Calculated properties

crystal & system & functional & remark & result \\
\hline
adsorbate-free Cu (111) facet & C atom (bonded to 3 H and N; one of 2 alike) of intact adsorbed AlH3(NEtMe2), θ = 1.14 nm⁻² & PBEsol ΔSCF on r²SCAN+rVV10 geometries & not checked against measurements; at best metastable, as a reacted form is lower; the hole is probably overscreened in this small cell; a charge-transfer final state, so the main line may lie higher & core-level C 1s binding-energy shift (relative to C bonded to 3 H and N in gaseous AlH3(NEtMe2), after adding the adsorbate-free surface's work function) -0.07 eV \\
α-cristobalite SiO2(101) with 4.9 single silanols per nm² & C atom (in C3H8O2V; bonded to H, O and 2 C) of the adsorbed product of the step O-VO(OiPr)2* → O-VHO(OiPr)* + Me2C=O (earlier: VO(OiPr)3 binds at O-H and loses OiPr as iPrOH), coverage 0.61 per nm² & PBEsol ΔSCF on r²SCAN+rVV10 geometries & not checked against measurements; the product may have lower forms & core-level C 1s binding-energy shift (relative to C bonded to H, O and 2 C in gaseous VO(OiPr)3) 0.20 eV \\
clean NiSi(010) surface (indexed in Pnma with b as the shortest axis) & C atom (bonded to H and 2 C, and to Si of the surface) of intact adsorbed RuCp2, θ = 0.89 nm⁻² & r²SCAN ΔSCF on r²SCAN+rVV10 geometries & not checked against measurements; the thin slab distorts; the surface is metastable, as it has a lower form; partly dissociated, with a bond stretched by over 18% & C 1s CLS (reference: C bonded to H, 2 C and Ru in RuCp2 gas, adsorbate-free surface WF added) -1.03 eV; initial-state part of the C 1s shift (relative to C bonded to H, 2 C and Ru in gaseous RuCp2, after adding the adsorbate-free surface's work function) 1.10 eV; final-state (screening) part of the C 1s shift (relative to C bonded to H, 2 C and Ru in gaseous RuCp2, after adding the adsorbate-free surface's work function) -2.13 eV \\
amorphous Al$_{2}$O$_{3}$ bearing 7.2 OH groups per square nanometer & C atom (bonded to H and 2 C; one of 5 alike) of intact adsorbed aniline, θ = 0.90 nm⁻² & HSE06 ΔSCF on r²SCAN+rVV10 geometries & not checked against measurements; one small patch, and a learned potential made the glass; the surface is metastable, as it has a lower form & carbon 1s core-level binding-energy shift relative to C bonded to H and 2 C in gaseous aniline, a mean over 5 such atoms 0.29 eV \\
distorted cubic TaN(100) without adsorbates & C atom (bonded to 3 H and C; one of 3 alike) of intact adsorbed GaEt3, θ = 0.65 nm⁻² & r²SCAN ΔSCF on r²SCAN+rVV10 geometries & not checked against measurements; the thin slab distorts; the surface is metastable, as it has a lower form; the slab is probably too thin, so it may be 0.4 eV off & C 1s core-level shift vs. C bonded to 3 H and C in gaseous TEGa (adsorbate-free surface work function added) -1.54 eV; initial-state part of the C 1s shift (relative to C bonded to 3 H and C in gaseous GaEt3, after adding the adsorbate-free surface's work function) 0.48 eV; final-state (screening) part of the C 1s shift (relative to C bonded to 3 H and C in gaseous GaEt3, after adding the adsorbate-free surface's work function) -2.02 eV \\
F/AlN(0001) at θ = 0.75 F per surface Al & C atom (bonded to 3 H and Al, and to Al of the surface; one of 2 alike) of intact adsorbed AlMe3, θ = 1.00 nm⁻² & HSE06 ΔSCF on r²SCAN+rVV10 geometries & not checked against measurements; the slab has an unscreened polarization field; a bond of the surface opens & C 1s photoelectron binding-energy shift ΔE$_{b}$, taking C bonded to 3 H and Al in gaseous (CH3)3Al as zero 0.67 eV \\
hydroxylated anatase TiO$_{2}$(001) at a terminal OH coverage of 4.7 nm⁻² & C atom (in C7H18NSi, which has no bond to the surface; bonded to 2 H, N and C; one of 2 alike) of reacted trimethyl(pyrrolidino)silane (turned into C7H18NSi (with H from the slab, with no bond to the surface)), θ = 0.78 nm⁻² & PBEsol ΔSCF on r²SCAN+rVV10 geometries & not checked against measurements; the real surface's full reconstruction is left out; other products may be lower & core-level C 1s binding-energy shift (relative to C bonded to 2 H, N and C in gaseous SiMe3(NC4H8)) 0.89 eV \\
adsorbate-free Mo (110) facet & C atom (bonded to 3 H and C; one of 2 alike) of intact adsorbed iPrOH, θ = 0.89 nm⁻² & r²SCAN ΔSCF on r²SCAN+rVV10 geometries & not checked against measurements; the hole is probably overscreened in this small cell & core-level C 1s binding-energy shift (relative to C bonded to 3 H and C in gaseous iPrOH, a mean over 2 such atoms, after adding the adsorbate-free surface's work function) -0.45 eV; final-state (screening) part of the C 1s shift (relative to C bonded to 3 H and C in gaseous iPrOH, a mean over 2 such atoms, after adding the adsorbate-free surface's work function) -1.95 eV \\